First-principles data

When MgSSeZn [No. 156] ((0001)-plane biaxial strain: +1.5%) is calculated with GGA-PBEsol, the hole mass (harmonic mean over directions) is 0.491 m_e. We ran GGA-PBEsol on a sheet of TiBr2 (on the lattice of ZrBr2) (remark: doubtful: the gap is so narrow that the bands may be inverted) and found that its hole mass (harmonic mean over directions) is 1.885 m_e.